* 4H-SiC (P63mc, No. 186), pair made of B replacing C and S replacing C (BC–SC), 4H polytype, charge -1, on the C site with 4 Si at 1.88 to 1.90 Å and the C site with 4 Si at 1.89 Å, atom: S with 4 Si at 2.14 to 2.46 Å, part of the defect: PBEsol ΔSCF on r²SCAN geometries (remark: such values missed their lab check, which had only other elements) S 2p XPS chemical shift vs. S on the C site (q = +2) -1.83 eV